Calculations on fluorite PtAl2(110) with a flat, clean surface (lateral cell area of 148 Å²) with LAK + Boltzmann transport (remark: the same calculation in r2SCAN missed its lab check on pure metals) yield a fraction of drift momentum lost in surface scattering, 1 - p (0 if specular) of 0.356, a resistivity increase due to surface scattering times film thickness, per surface, for thick films, averaged over the direction of current flow of 5.18 μΩ cm nm, a thickness-normalized surface resistivity contribution, Δρ·t per surface, thick film, [1-10] current direction of 4.17 μΩ cm nm, a thickness-normalized surface resistivity contribution, Δρ·t per surface, thick film, [001] current direction of 6.18 μΩ cm nm, a diffuse fraction (1 − p) for the unrelaxed atomic positions, 0 for mirror-like reflection of 0.271 and a surface-scattering contribution to the resistivity–thickness product per surface, thick-film limit, for fully diffuse scattering (p = 0) of 14.56 μΩ cm nm.